Computed values

1. tetragonal MoSiO5 (P4/n): r2SCAN+rVV10 density ρ 4.11 g/cm3, formation energy ΔE_cp relative to the most competing phases 30 meV per atom, cohesion energy 6.06 eV/atom
2. monoclinic CrSi4O11 (P21): r2SCAN+U+rVV10 density ρ 2.17 g/cm3
3. orthorhombic ScZr3N5 (Pnma): r2SCAN density ρ 5.89 g/cm3, formation energy ΔE_cp relative to the most competing phases 56 meV per atom, cohesion energy 6.84 eV/atom
4. YInN2 (Fd-3m): r2SCAN density ρ 7.07 g/cm3, formation energy ΔE_cp relative to the most competing phases 90 meV per atom, cohesion energy 4.96 eV/atom
5. trigonal Cr2CuAs2 (P3m1): r2SCAN+rVV10 density ρ 6.29 g/cm3, formation energy ΔE_cp relative to the most competing phases 189 meV per atom, cohesion energy 3.69 eV/atom, DOS at E_F 0.31 per eV per atom
6. CaSi2Sb (P-1), no spin: r2SCAN density ρ 3.47 g/cm3, cohesion energy 3.98 eV/atom, DOS at E_F 0.097 per eV per atom
7. triclinic Rh2GeS5 (P-1): r2SCAN+rVV10 density ρ 4.95 g/cm3, formation energy ΔE_cp relative to the most competing phases 112 meV per atom, cohesion energy 4.33 eV/atom
8. orthorhombic KSrRhNbO6 (Fdd2): r2SCAN density ρ 5.60 g/cm3, formation energy ΔE_cp relative to the most competing phases 47 meV per atom, cohesion energy 5.45 eV/atom, DOS at E_F 0.19 per eV per atom
9. trigonal Lu12VMo4ReFe18 (P-3m1): r2SCAN density ρ 10.46 g/cm3, cohesion energy 4.77 eV/atom, DOS at E_F 0.728 per eV per atom
10. monoclinic Nb8C (P21/m): r2SCAN density ρ 8.33 g/cm3, formation energy ΔE_cp relative to the most competing phases 26 meV per atom, cohesion energy 6.73 eV/atom, DOS at E_F 1.02 per eV per atom
11. tetragonal CaSiN2 (I-42d): r2SCAN density ρ 3.34 g/cm3, formation energy ΔE_cp relative to the most competing phases 17 meV per atom, cohesion energy 5.51 eV/atom
12. orthorhombic Ti2GeO3 (Pmc21): r2SCAN+U density ρ 4.55 g/cm3, formation energy ΔE_cp relative to the most competing phases 64 meV per atom
13. Ba4Ag3Au15 (R32): r2SCAN density ρ 12.50 g/cm3, cohesion energy 3.60 eV/atom, DOS at E_F 0.209 per eV per atom
14. monoclinic Bi2NiS5 (P2/m): r2SCAN+rVV10 density ρ 5.75 g/cm3, formation energy ΔE_cp relative to the most competing phases 99 meV per atom, cohesion energy 3.53 eV/atom, DOS at E_F 0.03 per eV per atom
15. monoclinic Sc2Te2S (C2/c): r2SCAN+rVV10 density ρ 4.69 g/cm3, formation energy ΔE_cp relative to the most competing phases 16 meV per atom, cohesion energy 4.99 eV/atom
16. Mn4Fe10O21 (C2/c): r2SCAN+U density ρ 5.20 g/cm3, formation energy ΔE_cp relative to the most competing phases 24 meV per atom
17. tetragonal Li7O2 (I4/mmm): r2SCAN density ρ 1.01 g/cm3, formation energy ΔE_cp relative to the most competing phases 136 meV per atom, cohesion energy 3.04 eV/atom, DOS at E_F 0.16 per eV per atom
18. tetragonal YPt4In2 (I4/mmm): r2SCAN density ρ 13.94 g/cm3, formation energy ΔE_cp relative to the most competing phases 110 meV per atom, cohesion energy 5.29 eV/atom, DOS at E_F 0.35 per eV per atom
19. orthorhombic Y4Co19Ir (Imm2): r2SCAN density ρ 8.22 g/cm3, formation energy ΔE_cp relative to the most competing phases 52 meV per atom, cohesion energy 4.83 eV/atom, DOS at E_F 0.79 per eV per atom
20. hexagonal LaBeGa (P-6m2): r2SCAN density ρ 5.52 g/cm3, formation energy ΔE_cp relative to the most competing phases 120 meV per atom, cohesion energy 3.91 eV/atom, DOS at E_F 0.70 per eV per atom
21. Sr2Bi3RuO12 (C2/m): r2SCAN density ρ 6.52 g/cm3, formation energy ΔE_cp relative to the most competing phases 23 meV per atom, cohesion energy 4.35 eV/atom
22. orthorhombic Ru3Pd (Cmcm): r2SCAN density ρ 12.32 g/cm3, formation energy ΔE_cp relative to the most competing phases 179 meV per atom, cohesion energy 5.57 eV/atom, DOS at E_F 1.16 per eV per atom
23. K2CuCo2(SH)S3 (Aem2): r2SCAN density ρ 3.34 g/cm3, formation energy ΔE_cp relative to the most competing phases 49 meV per atom, cohesion energy 3.62 eV/atom
24. triclinic TiMo6Se8 (P-1): r2SCAN density ρ 6.67 g/cm3, cohesion energy 4.64 eV/atom
25. triclinic Cu2ZnSi4CO12F2 (P-1): r2SCAN+U+rVV10 density ρ 3.40 g/cm3
26. triclinic YZn2MoO6 (P1): r2SCAN density ρ 5.63 g/cm3, formation energy ΔE_cp relative to the most competing phases 73 meV per atom, cohesion energy 5.32 eV/atom, DOS at E_F 0.04 per eV per atom
27. orthorhombic HfIrSi (Pnma): r2SCAN density ρ 14.11 g/cm3, formation energy ΔE_cp relative to the most competing phases -116 meV per atom, cohesion energy 7.24 eV/atom, DOS at E_F 0.58 per eV per atom
28. hexagonal Gd3In5O12 (P-6m2): r2SCAN density ρ 7.01 g/cm3, formation energy ΔE_cp relative to the most competing phases 242 meV per atom, cohesion energy 5.22 eV/atom
29. CuInO(AsO4) (P-1): r2SCAN+rVV10 density ρ 5.73 g/cm3, formation energy ΔE_cp relative to the most competing phases 27 meV per atom, cohesion energy 4.44 eV/atom
30. monoclinic Rb4NaGeO3(NH)(NH2) (C2/c): r2SCAN density ρ 3.61 g/cm3, formation energy ΔE_cp relative to the most competing phases 11 meV per atom, cohesion energy 3.42 eV/atom
31. Pb3TiO4 (Cm): r2SCAN+U+rVV10 density ρ 8.76 g/cm3, formation energy ΔE_cp relative to the most competing phases 55 meV per atom, DOS at E_F 0.08 per eV per atom
32. hexagonal NbSi2N4 (P63/mmc): r2SCAN density ρ 4.50 g/cm3, formation energy ΔE_cp relative to the most competing phases 108 meV per atom, cohesion energy 6.14 eV/atom